Simulation summary

Task: estimate the DD-RSH-CAM with spin-orbit coupling result for ordered Ga0.75Al0.25N (Pm, No. 6).
Answer: computed band gap 4.25 eV
Experimentally, Ga0.75Al0.25N (alloy) has an optical gap of 4.2 eV (film, nanostructure, 10 K, approximate absorption edge, waveguide layer in GaN quantum dot heterostructure, photoluminescence excitation).